DFT results

[PBEsol] monoclinic RbAg3Te2(110) (C2/m), 13.0 Å thick: surface energy γ = 0.30 J m-2
[r2SCAN+rVV10] monoclinic Ti3Ni2Si4(001) (C2/m), 20.4 Å thick: surface energy γ = 1.91 J m-2
[HSEsol] MnFeCoNi (I-4m2), (100) surface, 6.9 Å film (remark: doubtful: it includes the strain energy of another functional's geometry): surface energy γ = 1.48 J m-2
[r2SCAN+SOC] Y3PdCu2 (P4/mmm), (110) surface, 9.7 Å film: surface energy γ = 1.13 J m-2
[BEEF-vdW] orthorhombic Hf5NbRu6(001) (Immm), 20.3 Å thick (remark: doubtful: it includes the strain energy of another functional's geometry): surface energy γ = 2.20 J m-2
[PBEsol] Sc2ZnGa (Fm-3m), (110) surface, 4.7 Å film: surface energy γ = 1.46 J m-2
[PET-MAD-S 1.6 (machine-learned potential)] rhombohedral Cs4BeP2(10-10) (R-3m), 8.6 Å thick: surface energy γ = 0.30 J m-2
[vdW-DF] orthorhombic Sc5TiIn6(001) (Immm), 13.3 Å thick (remark: doubtful: it includes the strain energy of another functional's geometry): surface energy γ = 0.86 J m-2
[SevenNet-l3i5 (machine-learned potential)] Hf2Ta2NbC5 (I4/mmm), (110) surface, 9.0 Å film: surface energy γ = 1.72 J m-2
[HSEsol+SOC] NbRu5Al4 (P4/mmm), (110) surface, 8.6 Å film (remark: doubtful: it includes the strain energy of another functional's geometry): surface energy γ = 2.77 J m-2
[r²SCAN] hexagonal VCoSi(11-20) (P63mc), 3.9 Å thick: surface energy γ = 2.50 J m-2
[r2SCAN+D3(BJ)-ATM+SOC] monoclinic CuHgInTe3(010) (Cm), 6.7 Å thick (remark: doubtful: it includes the strain energy of another functional's geometry): surface energy γ = 0.38 J m-2
[MACE-MPA-0 (machine-learned potential)] Zr6VGa2 (P-62m), (10-10) surface, 6.5 Å film: surface energy γ = 1.53 J m-2
[BLYP] orthorhombic BaY3Ru(001) (Pmma), 19.9 Å thick (remark: doubtful: it includes the strain energy of another functional's geometry): surface energy γ = 0.55 J m-2
[r²SCAN] orthorhombic K2AuAgO4(010) (Amm2), 6.4 Å thick: surface energy γ = 0.26 J m-2
[PBEsol] cubic CuAlGe(110) (F-43m), 10.1 Å thick: surface energy γ = 1.14 J m-2